formula  case  method  remark  length of the F atom's shortest bond, to Ru [Å]  Bader charge of the F atom [e]
F interstitial in an Ru(0001)-electroded amorphous HfO2 stack  2.7 Å deep in the electrode from interface 1, areal density 10.5×10¹³ cm⁻²  r²SCAN  one site in one model  2.04  -0.74